DFT results

- W(110) (bare) against a-Si3N4 terminated by NH2 at 4.3 per nm² and NH at 4.3 per nm², initial uptake of Mo(CO)6 after the inhibitor trimethoxy(propyl)silane (100 Pa; a full layer wherever it stays), precursor at 10 Pa: transition-state theory on r2SCAN+rVV10 (no better than guessing on published processes) (remark: this method missed its lab check on sticking probabilities; first steps on ideal surfaces, not a film's selectivity; one patch of a glass that a learned potential made; the slab has a lower form; this approach missed its lab check on selectivity) log10(R_W(110)/R_Si3N4) for uptake at 150 °C 11.8